Computed values

compound  space group  system  functional  remark  result
Cd₃La₂Pt₃  Amm2, orthorhombic  -  DFT (LDA)  -  mean atomic volume 21.5 Å³ per atom
Hf3GeO8  I-42m  -  HISS+SOC  -  computed smallest direct gap 7.492 eV; G_VRH 55.67 GPa; E_Hill 155.2 GPa; elastic tensor component C11 414.0 GPa; elastic tensor component C12 242.7 GPa; elastic tensor component C13 129.6 GPa
Ga₂HfMgN₄  P2/m, monoclinic  -  DFT-r2SCAN  doubtful  hole eff. mass (directional harmonic avg.) 0.690 m0
Cu₈Ge  I4/mmm, tetragonal  -  SevenNet-0 (machine-learned potential)  -  mean atomic volume 12.3 Å³ per atom
Al₃CrNi₂  P4/mmm, tetragonal  +1% (001) biaxial strain  BEEF-vdW  not the ground state  net magnetic moment μ 0.00 μ_B/atom
C6H23N3NiO7Se  P-1  on the lattice of C6H23N3NiO7S  rVV10+U  -  net magnetic moment μ 0.05 μ_B/atom
C₁₈H₁₀S₄  P-1, triclinic  4 GPa  HSE06+D3  -  mean atomic volume 10.1 Å³ per atom
MoN₂Y  R-3m, rhombohedral  -  PET-OMAD-S (machine-learned potential)  -  elastic tensor component C44 175.1 GPa; VRH Poisson's ratio 0.265; polycrystalline longitudinal sound velocity 7.279 km/s; polycrystalline transverse sound velocity 4.119 km/s; Debye characteristic temperature from elastic data 604.0 K
Hf₅O₃Zr  R3, rhombohedral  -  MACE-MPA-0 (machine-learned potential)  -  compression modulus 160 GPa
Hf2Ti2Cd2AlGa  Pmm2  -  DFT-r2SCAN  -  theoretical density 8.792 g/cm^3; mean distance to the closest neighbouring atom 2.828 Å; unit-cell parameter a 2.937 Å; unit-cell parameter b 11.62 Å; c lattice constant 8.575 Å; ⟨d⟩ from the Cd site to its 12 NNs 3.054 Å
BiSb₃Se₃  R-3m, rhombohedral  -  optPBE-vdW  -  density of states N(E) averaged over approximately E_F ± 0.4 eV 0.110 states/eV per atom
Al₂Ga₂MgO₈Zn  Imm2, orthorhombic  -1.5% (001) biaxial strain  SevenNet-l3i5 (machine-learned potential)  -  total energy per atom referenced to zero strain 3.257 meV per atom; avg. in-plane stress (+ = tension) -3.447 GPa
orthorhombic CuO₂Sr  -  20 GPa  DFT-r2SCAN  -  density of states N(E) averaged over approximately E_F ± 0.2 eV 0.159 states/eV per atom
C₆H₄ClNO₂  P-1, triclinic  3 GPa  HISS  -  m_e* 1.08 m0
Ni₂Sc  Fd-3m, cubic  +2% uniaxial deformation along [001]  r²SCAN+rVV10  -  density of states N(E) averaged over approximately E_F ± 0.2 eV 0.686 states/eV per atom; total energy per atom referenced to zero strain 2.301 meV per atom; applied uniaxial stress (σ > 0 for tension) 2.810 GPa
C₂GeSi  P3m1, trigonal  -  PET-OMat-S (machine-learned potential)  -  formation enthalpy 0.45 eV/atom